Q: What does SevenNet-l3i5 (machine-learned potential) give for a neutral Ag-on-Sr antisite defect (Ag_{Sr}) in monoclinic AuAgSr₂O₄ (space group C2/m, monoclinic) (24-atom supercell, elemental reference states)?
A: The ΔEf is 5.71 eV.

Q: What does DFT-r2SCAN give for Ba3AlO (space group Pm-3m)?
A: The electronic density of states near the Fermi level (within about 0.4 eV) is 0.780 states/eV per atom.

Task: estimate the HSE12 result for a (100) thin film of Rh₂FeGe (around 8 Å in thickness, indices relative to the ordered structure's axes).
Answer: electronic density of states near the Fermi level (within about 0.2 eV) 0.272 states/eV per atom, near-EF spin polarization 15.01 % and maximum atom-resolved spin moment 3.687 Bohr magnetons

Q: What does DFT-PBEsol give for tetragonal PdZr₂H₂ (space group I4/mmm, tetragonal)?
A: The theoretical electronic band gap is 0.00 eV.

Task: estimate the MACE-MPA-0 (machine-learned potential) result for the (001) surface of orthorhombic CrW₂ (space group Cmcm, orthorhombic) (10.9 Å thick film).
Answer: surface formation energy 3.03 J/m2

Task: estimate the HSE06@PBE result for monoclinic ZrHf₂Se₆ (space group C2/m, monoclinic).
Answer: theoretical minimum vertical band gap 1.338 eV

Q: What does DFT-HSE06 give for monoclinic ordered GeS₀.₂₅Se₀.₇₅ (space group P2₁/m, monoclinic)?
A: The electron effective mass m* is 0.29 m_0.

Q: What does DFT-PBEsol give for a neutral In-site vacancy (v_{In}) in cubic InMnV₆ (space group Pm3̄, cubic) (32 atoms/cell)?
A: The electronic density of states near the Fermi level (within about 0.4 eV) is 1.179 states/eV per atom.

Q: What does DFT-r2SCAN give for the (010) surface of monoclinic MoWTa₃ (space group C2/m, monoclinic) (4.5 Å thick film)?
A: The average nearest-neighbour interatomic distance is 2.603 Å, the distance between the top and bottom atomic planes of the slab is 2.275 Å and the shortest nearest-neighbor distance is 2.583 Å.

Q: What does PET-OMat-S (machine-learned potential) give for triclinic Ga₂InSc₆Al₃N₁₂ (space group P1̄, triclinic)?
A: The formation energy per atom is -1.20 eV per atom.

Task: estimate the DFT-r2SCAN result for a neutral Rh-on-Sc antisite defect (Rh_{Sc}) (8-fold site) in rhombohedral CuRh₄Sc₃ (space group R3̄m, rhombohedral) (32 atoms/cell).
Answer: electronic density of states near the Fermi level (within about 0.4 eV) 0.618 states/eV per atom

Q: What does r2SCAN+rVV10 give for a neutral O vacancy (site 1 of 2) in PdO2F2 (space group P-1) (30-atom cell)?
A: The mean radial displacement of the defect's first coordination shell (positive outward) is -0.554 Å and the maximum host-atom displacement is 0.637 Å.

Q: What does DFT-HSE06 give for Y4IrSi7 (space group Cmmm) (close pair) (remark: doubtful: it includes the strain energy of another functional's geometry)?
A: The defect pairing energy (negative when pairing is favourable) is 3.412 eV.

Q: What does SevenNet-0 (machine-learned potential) give for TiNbCN (space group I41md)?
A: The formation energy per atom is -1.10 eV per atom.

Task: estimate the DFT-PBEsol result for the (100) surface of orthorhombic NiYO₃ (8.2 Å thick film) (remark: doubtful).
Answer: ionisation energy 5.51 eV

Q: What does PET-OMat-S (machine-learned potential) give for a Rh atom occupying a Ni lattice site (Rh_{Ni}) in β1-Ni₃Si (1 in every 24 substituted)?
A: The energy of substitution is 0.15 eV.